interfacial N dangling bond backed by two Si and one Ga, with H added, in Si3N4 on the polar faces of Al0.25Ga0.75N, Al0.25Ga0.75N(0001) metal face/a-Si3N4 interface 1, 1.4 Å into the Si3N4 | HSE06 (remark: one site in one model; shallow levels aren't counted; a lower structure may be missing; the defect moves or rebonds away from this site; the carrier is trapped on other atoms nearby) | stable charge state at the VBM of Al0.25Ga0.75N: 2 e | stable charge state at the CBM of Al0.25Ga0.75N: 0.00 e
a Ga dangling bond (backed by three N) with added O near the interface of Al2O3 on Al0.25Ga0.75N(0001), 0.8 Å into the Al0.25Ga0.75N from interface 1, the Ga face, (0001), of Al0.25Ga0.75N against Al2O3 | HISS (remark: one site in one model; shallow levels aren't counted; a lower structure may be missing; the passivant also bonds to other atoms) | stable charge state at the VBM of Al0.25Ga0.75N: 1 e | stable charge state at the CBM of Al0.25Ga0.75N: -1 e
gallium dangling bond bonded to three N with Ge substituted for the gallium atom, near the interface of SiO2 on the polar faces of Al0.25Ga0.75N, within Al0.25Ga0.75N at 0.6 Å from interface 1, formed by SiO2 and the metal-polar (0001) surface of Al0.25Ga0.75N | HISS (remark: one site in one model; shallow levels aren't counted; includes a wider rearrangement of the stack; the carrier is trapped on other atoms nearby) | stable charge state at the VBM of Al0.25Ga0.75N: 2 e | stable charge state at the CBM of Al0.25Ga0.75N: -1 e